We ran MACE-MPA-0+D3(BJ) (machine-learned potential) on the zirconium titanium tin sulfide ZrTiSnS6 in Cm and found that its formation enthalpy is -1.2 eV/atom. We ran r²SCAN on the titanium molybdenum tin germanide Ti3Mo3SnGe in R3 and found that its formation enthalpy is -0.3 eV/atom.